First-principles data

We ran ωB97M-V//ωB97X-D3(BJ) on the gas-phase ion-pair formation e⁻ + Ta(NMe2)3 → Ta(NMe2)2⁺ + NMe2⁻ + e⁻ (remark: not checked against measurements; a ground state's spin is unsure; spin-contaminated) and found that its minimum energy thermochemically required for the reaction at 0 K is 8.98 eV.
When the Rh⁺ + Cl + 2e⁻ channel of gas-phase RhCl electron ionization is calculated with ωB97M-V//ωB97X-D3(BJ) (remark: not checked against measurements; an atom's spin-orbit lowering may be too small), the minimum energy thermochemically required for the reaction at 0 K is 10.84 eV.
When free-electron attachment to vapor-phase NClBr2 releasing one bromine atom and leaving NClBr⁻ as a loosely bound adduct of its fragments is calculated with r2SCAN-D4//ωB97X-D3(BJ) (remark: not checked against measurements), the minimum energy thermochemically required for the reaction at 0 K is -1.32 eV.
When the electron-attachment-induced fragmentation of vapor-phase ReOF3 into ReF3⁻ and neutral O is calculated with r2SCAN-D4//ωB97X-D3(BJ) (remark: not checked against measurements), the minimum energy thermochemically required for the reaction at 0 K is 4.78 eV.
When the gas-phase dissociative electron attachment e⁻ + MoO2Me → Mo(O)Me⁻ + O is calculated with ωB97M-V//ωB97X-D3(BJ) (remark: not checked against measurements; a ground state's spin is unsure), the minimum energy thermochemically required for the reaction at 0 K is 5.28 eV.
We ran CCSD(T)//ωB97X-D3(BJ) on the gas-phase electron–SnCl2Br collision process yielding the SnCl2⁺ fragment ion, a neutral Br atom and 2 free electrons (remark: not checked against measurements) and found that its minimum energy thermochemically required for the reaction at 0 K is 11.26 eV.
When the gas-phase electron-impact dissociative ionization TiI2 + e⁻ → I⁺ + TiI + 2e⁻ is calculated with PBE0-D3(BJ)//ωB97X-D3(BJ) (remark: not checked against measurements; includes a large, rough spin-orbit shift), the minimum energy thermochemically required for the reaction at 0 K is 13.94 eV.
When the gas-phase dissociative ionization e⁻ + GeCl2(OMe2) → GeCl(OMe2) + Cl⁺ + 2 e⁻ is calculated with r2SCAN-D4//ωB97X-D3(BJ) (remark: not checked against measurements), the minimum energy thermochemically required for the reaction at 0 K is 17.18 eV.
We ran ωB97M-V//ωB97X-D3(BJ) on the gas-phase electron-impact dissociative ionization InBr3(C2H4) + e⁻ → Br⁺ + InBr2(C2H4) + 2e⁻ (remark: not checked against measurements) and found that its minimum energy thermochemically required for the reaction at 0 K is 14.99 eV.
We ran PBE0-D3(BJ)//ωB97X-D3(BJ) on the gas-phase dissociative electron attachment e⁻ + SnF4(NCMe) → SnF4⁻ + MeCN (NCMe: acetonitrile) (remark: not checked against measurements) and found that its minimum energy thermochemically required for the reaction at 0 K is -1.73 eV.
We ran ωB97M-V//ωB97X-D3(BJ) on the gas-phase electron–SiCl3I collision process yielding the SiCl2I⁺ fragment ion, a neutral Cl atom and 2 free electrons (remark: not checked against measurements) and found that its minimum energy thermochemically required for the reaction at 0 K is 12.14 eV.
We ran PBE0-D3(BJ)//ωB97X-D3(BJ) on the gas-phase ion-pair formation e⁻ + CF3C≡CF → CF3⁺ + C2F⁻ + e⁻ (parent molecule: tetrafluoropropyne) (remark: not checked against measurements) and found that its minimum energy thermochemically required for the reaction at 0 K is 11.32 eV.
When the gas-phase dissociative ionization e⁻ + EtPO3H2 → PO(OH)2⁺ + C2H5 + 2 e⁻ (parent molecule: ethylphosphonic acid) is calculated with B2GP-PLYP-D3(BJ)//ωB97X-D3(BJ) (remark: not checked against measurements), the minimum energy thermochemically required for the reaction at 0 K is 11.85 eV.
When the electron-attachment-induced fragmentation of vapor-phase TeBr4 into TeBr3⁻ and neutral Br is calculated with ωB97M-V//ωB97X-D3(BJ) (remark: not checked against measurements), the minimum energy thermochemically required for the reaction at 0 K is -2.13 eV.
We ran B2GP-PLYP-D3(BJ)//ωB97X-D3(BJ) on the gas-phase EI fragmentation C2N2 + e⁻ → [CN]⁺ + CN + 2e⁻ (parent molecule: cyanogen) (remark: this method's mean absolute error is over its lab check's limit) and found that its minimum energy thermochemically required for the reaction at 0 K is 20.27 eV.
We ran CCSD(T)//ωB97X-D3(BJ) on the gas-phase electron–SiH3(NSi2H6) collision process yielding the SiH2(NSi2H6)⁺ fragment ion, a neutral H atom and 2 free electrons (remark: not checked against measurements) and found that its minimum energy thermochemically required for the reaction at 0 K is 10.46 eV.
When the gas-phase dissociative electron attachment e⁻ + Mg(OH)(OiPr) → Mg(OH) + OiPr⁻ is calculated with r2SCAN-D4//ωB97X-D3(BJ) (remark: not checked against measurements), the minimum energy thermochemically required for the reaction at 0 K is 2.17 eV.
When the gas-phase ion-pair formation e⁻ + MoCp2(OH)2 → MoCp2(OH)⁺ + OH⁻ + e⁻ is calculated with B2GP-PLYP-D3(BJ)//ωB97X-D3(BJ) (remark: not checked against measurements), the minimum energy thermochemically required for the reaction at 0 K is 6.78 eV.
When the gas-phase dissociative ionization e⁻ + AlCl3(py) → AlCl2(py) + Cl⁺ + 2 e⁻ (py: pyridine) is calculated with ωB97M-V//ωB97X-D3(BJ) (remark: not checked against measurements), the minimum energy thermochemically required for the reaction at 0 K is 18.46 eV.
We ran CCSD(T)//ωB97X-D3(BJ) on the gas-phase dissociative electron attachment e⁻ + InMe(NCO) → In(NCO) + CH3⁻ (remark: not checked against measurements) and found that its minimum energy thermochemically required for the reaction at 0 K is 0.53 eV.
We ran B2GP-PLYP-D3(BJ)//ωB97X-D3(BJ) on the gas-phase dissociative electron attachment e⁻ + SiF(OMe) → Si(OMe)⁻ + F (remark: not checked against measurements) and found that its minimum energy thermochemically required for the reaction at 0 K is 6.07 eV.
We ran CCSD(T)//ωB97X-D3(BJ) on the gas-phase dissociative ionization e⁻ + GaCl3(OH2) → GaCl2(OH2)⁺ + Cl + 2 e⁻ (remark: not checked against measurements) and found that its minimum energy thermochemically required for the reaction at 0 K is 11.31 eV.
We ran r2SCAN-D4//ωB97X-D3(BJ) on the gas-phase ion-pair formation e⁻ + GaMe3(NMe3) → GaMe3⁻ + NMe3⁺ + e⁻ (remark: not checked against measurements) and found that its minimum energy thermochemically required for the reaction at 0 K is 8.38 eV.
We ran B2GP-PLYP-D3(BJ)//ωB97X-D3(BJ) on the gas-phase dissociative ionization e⁻ + CHCl=CHCl → CHCl⁺ + CHCl + 2 e⁻ (parent molecule: (Z)-1,2-dichloroethylene) (remark: this method's mean absolute error is over its lab check's limit; a ground state's spin is unsure) and found that its minimum energy thermochemically required for the reaction at 0 K is 15.71 eV.